Simulation summary

| Compound | Space group | Case | Method | Result | observed |
|---|---|---|---|---|---|
| Zr5TiN6 | C2/m, monoclinic | nonmagnetic calculation | r²SCAN | crystal density 6.97 g/cc; cohesive energy per atom 7.06 eV/atom; density of states at the Fermi level 0.353 per eV per atom | - |
| Mg2RuPtIn2 | P42/nnm, tetragonal | - | r²SCAN | incompressibility 99 GPa | - |
| Ag4SbPS6 | Cm, monoclinic | - | r²SCAN | V/N 22.4 Å3/atom | - |
| Nb2Co2InBi | I-42d, tetragonal | temperature: 900, bands: hse06, carriers: electrons, doping: 19 | phonons at Γ and the response to a field (r2SCAN+rVV10) | total (electronic + ionic) dielectric constant passed to AMSET 35.7; effective polar-mode energy E_po 37 meV | - |
| ZnAl2GeSb4 | P2221 | - | r2SCAN+rVV10 | formation enthalpy -0.12 eV/atom | - |
| ramsdellite titanium dioxide | - | - | B3LYP | static dielectric constant ε_0 58.4 | TiO2 (rutile, P42/mnm): static permittivity 100 (ceramic) |
| TiTaB2 | Amm2, orthorhombic | - | Meep, on r2SCAN | dense-line contrast of the mask 96.2 %; mask-induced best-focus difference between two pitches 5.8 nm | - |
| nickel orthotellurate (Ni3TeO6) | R3, rhombohedral | double counting: following, bands: r2scan, kelvin: 600, wavelength: 633 | r2SCAN+DMFT at 600 K with no U on the anions, paramagnetic, at long wavelengths | zero-frequency electronic refractive index n(0) within DMFT 2.06 | - |
| ZnBe3Se4 | P-43m, cubic | temperature: 300 | Boltzmann equation in r2SCAN+rVV10 | orientation-averaged phonon thermal conductivity at 300 K from r²SCAN Boltzmann transport calculations 29.43 W/mK; κ_lat along the lowest-conductivity axis (T = 300 K, r2SCAN+rVV10) 29.4 W/mK; highest-to-lowest directional ratio of lattice thermal conductivity κ_l at 300 K obtained by solving the BTE with r2SCAN force constants 1.00; mean relative phonon linewidth at 300 K (BTE, r2SCAN) 0.46 %; fraction of the phonon thermal conductivity carried by interband tunneling at 300 K (r2SCAN BTE) 0.66 % | - |
| cadmium tin phosphide (CdSnP2) | I-42d, tetragonal | temperature: 300 | Boltzmann equation in PET-MAD, on a structure that the potential relaxed and DFT didn't | average κ_L at 300 K (MLIP, BTE) 17.47 W/mK; MLIP-BTE lattice thermal conductivity κ_L in the best-conducting direction at 300 K 17.77 W/mK; lowest directional lattice thermal conductivity at 300 K from the Boltzmann transport equation with a machine-learning interatomic potential 17.33 W/mK; κ_ph anisotropy ratio (max/min, 300 K, MLFF + BTE) 1.03; direction-averaged LTC in the isotopically pure limit at 300 K (MLP-based phonon BTE) 18.38 W/mK; average phonon linewidth-to-frequency ratio at 300 K from the Boltzmann transport equation with a machine-learned interatomic potential 0.53 % | thermal conductivity 14 W/(m K) (chalcopyrite, 300 K) |
| HfTa3O6 | R-3, rhombohedral | temperature: 300 | r²SCAN | c-axis lattice thermal conductivity at 300 K from the Boltzmann transport equation with r2SCAN 14.48 W/mK; ratio of lattice thermal conductivity to coefficient of linear thermal expansion at 300 K (r2SCAN) 3.87 MW/m | - |
| CuGa2AsS2 | I-4m2, tetragonal | - | r2SCAN+rVV10 | crystal density 4.80 g/cc; energy relative to competing phases 39 meV per atom; cohesive energy per atom 3.82 eV/atom | - |
| dicalcium stannide (Ca2Sn) | Pnma, orthorhombic | temperature: 600 | r²SCAN | c-axis lattice thermal conductivity at 600 K from the Boltzmann transport equation with r2SCAN 0.77 W/mK | - |
| SrCaO2 | R-3m, rhombohedral | - | r²SCAN | V/N 15.4 Å3/atom | - |
| PbSnPoTe | R3m, rhombohedral | temperature: 300, bands: hse06, doping: 20 | Boltzmann transport at a constant relaxation time (r2SCAN's bands fitted to HSE06's, with spin-orbit coupling) | constant-relaxation-time thermoelectric power for 10²⁰ electrons/cm³ at 300 K -47 μV/K; conductivity effective mass at an electron concentration of 10²⁰ cm⁻³ and 300 K 0.13 m_e; complexity factor N_v*K* at an electron doping level of 10²⁰ cm⁻³ and T = 300 K 4.4; constant-relaxation-time thermoelectric power for 10²⁰ holes/cm³ at 300 K 83 μV/K; hole conductivity effective mass m*_c (p = 10²⁰ cm⁻³, T = 300 K) 0.14 m_e; N_v*K* for holes (p = 10²⁰ cm⁻³, T = 300 K) 10.2 | - |
| LiAgCdSnSe4 | I-4, tetragonal | temperature: 300 | Boltzmann equation in r2SCAN | orientation-averaged phonon thermal conductivity at 300 K from r²SCAN Boltzmann transport calculations 1.50 W/mK; worst-direction phonon thermal conductivity k_ph at 300 K (Boltzmann transport, r2SCAN) 1.47 W/mK; highest-to-lowest directional ratio of lattice thermal conductivity κ_l at 300 K obtained by solving the BTE with r2SCAN force constants 1.04; r2SCAN average phonon linewidth-to-frequency ratio at 300 K 3.0 %; fraction of the phonon thermal conductivity carried by interband tunneling at 300 K (r2SCAN BTE) 5.03 % | - |
| ScAlTiO5 | Pnma, orthorhombic | - | r²SCAN | net magnetization 0.00 μB per atom | - |
| CsInSb4 | I-4m2, tetragonal | - | r²SCAN | crystal density 5.44 g/cc; cohesive energy per atom 2.46 eV/atom; density of states at the Fermi level 0.044 per eV per atom | - |
| CaAlTiN3 | P21, monoclinic | (101) slab | r²SCAN | specific surface energy 1.72 J/m² | - |
| LiIn2 | Immm | - | r²SCAN | rigidity modulus 17 GPa; elastic modulus (E) 44 GPa | - |
| ZnInSbTe | Pca21, orthorhombic | temperature: 300 | r²SCAN | c-axis lattice thermal conductivity at 300 K from the Boltzmann transport equation with r2SCAN 7.06 W/mK | - |
| BaBiCuTe3 | Pnma | temperature: 300 | Boltzmann equation in r2SCAN | κ_l,avg at T = 300 K (r²SCAN) 0.65 W/mK; worst-direction phonon thermal conductivity k_ph at 300 K (Boltzmann transport, r2SCAN) 0.40 W/mK; highest-to-lowest directional ratio of lattice thermal conductivity κ_l at 300 K obtained by solving the BTE with r2SCAN force constants 2.64; mean relative phonon linewidth at 300 K (BTE, r2SCAN) 4.83 %; fraction of the phonon thermal conductivity carried by interband tunneling at 300 K (r2SCAN BTE) 26.30 % | - |
| RbRh5S8 | C2/m, monoclinic | temperature: 600, bands: hse06, carriers: holes, doping: 19 | AMSET without the carriers' screening of phonons (r2SCAN's bands fitted to HSE06's, with spin-orbit coupling) | AMSET-calculated hole mobility μ_h at 600 K 8 cm² V⁻¹ s⁻¹; μ_h (AMSET, 600 K, second-best axis) 4 cm² V⁻¹ s⁻¹; polar optical phonon (POP) fraction of intrinsic hole scattering at 600 K 94 %; Fröhlich scattering rate for holes in the pristine material at 600 K 146.0 per ps; hole mobility at p = 10¹⁹ cm⁻³ and 600 K (AMSET) 8 cm² V⁻¹ s⁻¹; hole conductivity σ_p from AMSET (10¹⁹ holes/cm³, 600 K) 12 S/cm | - |
| Mg5Ag5Sb | P3m1 | - | r2SCAN+rVV10 | V/N 19.3 Å3/atom | - |